{"compound": "CuMgAs", "space_group": "No. 129", "system": "Be dopant on a Cu site, 1 in every 8 substituted", "method": "PBE", "a-axis length [angstrom]": 3.998, "cell length c [angstrom]": 6.356, "avg. dopant–NN distance (12 neighbors) [angstrom]": 2.740, "change in average atomic volume [%]": -0.036}
{"compound": "GaIn2P3", "space_group": "No. 44", "method": "PBEsol", "a-axis length [angstrom]": 4.044, "lattice parameter b [angstrom]": 12.15, "cell length c [angstrom]": 5.741, "mass density [g/cm3]": 4.619, "average nearest-neighbor distance [angstrom]": 2.420, "minimum interatomic distance [angstrom]": 2.354}
{"compound": "L12 PdNi3", "method": "PBE", "a-axis length [angstrom]": 3.645}
{"compound": "BC8 C", "system": "substitutional Ga dopant, 1 in every 32 substituted", "method": "r2SCAN", "a-axis length [angstrom]": 4.558, "change in average atomic volume [%]": 5.802}
{"compound": "SnGe4Si7", "space_group": "No. 1", "system": "As dopant on a Ge site (site 1 of 4), 1 in every 8 substituted", "method": "r2SCAN", "a-axis length [angstrom]": 3.944, "lattice parameter b [angstrom]": 6.887, "cell length c [angstrom]": 10.46, "avg. dopant–NN distance (4 neighbors) [angstrom]": 2.511, "change in average atomic volume [%]": -0.323}
{"compound": "ordered In0.5Ga0.5Se", "space_group": "No. 8", "method": "PBE+D3(BJ)", "a-axis length [angstrom]": 16.49, "lattice parameter b [angstrom]": 3.895, "cell length c [angstrom]": 12.09, "mass density [g/cm3]": 5.294, "average nearest-neighbor distance [angstrom]": 2.536, "lattice parameter β (conventional cell) [°]": 123.9}
{"compound": "Li2Se", "space_group": "No. 71", "system": "ε_biaxial = +0.5%, strain plane (110)", "method": "PBE", "a-axis length [angstrom]": 4.256, "lattice parameter b [angstrom]": 4.267, "cell length c [angstrom]": 6.035}
{"compound": "AlB5N6", "space_group": "No. 8", "system": "C dopant on a N site (site 2 of 6), 1 in every 18 substituted", "method": "rVV10", "a-axis length [angstrom]": 13.11, "lattice parameter b [angstrom]": 2.580, "cell length c [angstrom]": 7.136, "average distance from the dopant site to its nearest neighbor [angstrom]": 1.415, "change in average atomic volume [%]": 0.916}